A 2D form of Hf₃S₃TeSe₂ was studied in DFT (PBE) (remark: doubtful: the cell and its end members may not have kept one structure), where its ΔE_mix vs. isostructural 2D HfSTe and 2D HfSSe equals 0.898 meV per atom.